Computed values

The (P_Si–v_Si) defect complex in 4H-SiC (hk configuration on the Si sublattice, M = 3 μB (q = 0) and 2 μB (q = -1), metastable geometry in the 0 charge state) was studied in HISS (remark: such values missed their lab check), where its vertical transition energy for radiative electron capture, initial charge state 0 equals 1.25 eV, its vertical photoionization energy for electron emission from charge state -1 equals 2.00 eV, its Eem for hole capture at q = -1 (vertical, if radiative) equals 1.68 eV and its vertical absorption energy for exciting a valence band electron to the defect at charge 0 equals 2.44 eV.
N2H4 on Ru(10-15) with 2.2 TMM nm⁻² preadsorbed (1.35 nm² cell, tmm: trimethylenemethane) was studied in rev-vdW-DF2 (remark: the layer rearranges into a lower form than its reference; the layer has a lower arrangement that the search missed; the search may have missed a lower arrangement of the layer), where its total net Bader charge summed over the adsorbate atoms equals 0.15 e, its adsorbate-induced work function change equals -0.61 eV and its harmonic ν_max of the adsorbate equals 3408 cm^-1.
Within DFT-r2SCAN, bulk fcc Cu without defects (0 K tensile loading normal to (553), laterally clamped and unsheared, slip excluded by the minimal cell, tension-positive convention) is found to have a normal stress σn (ε = 18%) of 23.1 GPa, a normal stress σn (ε = 21%) of 23.6 GPa, a normal stress σn (ε = 24%) of 23.6 GPa, a normal stress σn (ε = 24.75%) of 23.6 GPa, a normal stress σn (ε = 25.5%) of 23.5 GPa and a normal stress σn (ε = 27%) of 23.3 GPa.
Within DFT-r2SCAN, N on O's site next to Sc on Mg's site in MgO (Fm-3m) (in its lowest form at each charge) (remark: not checked against measurements) is found to have a (+/0) thermodynamic transition level above the valence band edge of 0.81 eV, a pressure coefficient of ε(+1/0) − EV of -4 meV/GPa and a pressure coefficient of the energy separation from the (+1/0) level up to the CBM of 66 meV/GPa.